Calculated properties

compound, symmetry, theory, remark, Hf3TiPd2–Hf3ZrPd2 mixing energy (P4mm endmembers as reference) [meV per atom]
Pd4TiZrHf6, "I4mm, #107", vdW-DF-cx, doubtful: it includes the strain energy of another functional's geometry, 6.409